Simulation summary

When a surface Rh atom (bonded to 9 Rh, and to O of the adsorbate; 0.1 Å above the adsorbate-free surface's top heavy atom) beside intact adsorbed SiMe3(OMe) on pristine rhodium (111) substrate (adsorption density 1.01 nm⁻²) is calculated with RPBE ΔSCF on r2SCAN+rVV10 geometries (remark: its lab check passed, but had no case like this), the BE(Rh 3d5/2) relative to the Fermi edge with single-line experimental calibration is 306.88 eV and the binding energy offset of the rhodium 3d5/2 photoemission peak from the substrate's own peak is -0.34 eV.